Crystal & Case & Method & Remark & Result \\
\hline
an O vacancy near the interface of GeO2 on Ge(111) & 3.6 Å into the amorphous GeO2 from interface 1, at a site bonded to 2 Ge & HSE06 hybrid DFT & one site in one model; one charge is only metastable; this method missed its lab check; includes rebonding & vertical (Franck–Condon) transition level from charge state -1 to 0, above E_V of Ge 0.22 eV; relaxation energy after the vertical transition from charge -1 to 0 1.37 eV; ΔQ (0/-1) 9.4 amu^½ Å \\
vacant O site near the junction of HfO2 with the (001) surface of Ge & 1.1 Å into the amorphous HfO2 from interface 2, the lower (001) face of Ge against HfO2, at a site bonded to 1 Ge + 1 Hf & HSE06 hybrid DFT & one site in one model; one charge is only metastable; this method missed its lab check & vertical (Franck–Condon) transition level from charge state -2 to -1, above E_V of Ge 1.13 eV; relaxation energy after the vertical transition from charge -2 to -1 0.26 eV; ΔQ (-1/-2) 4.5 amu^½ Å \\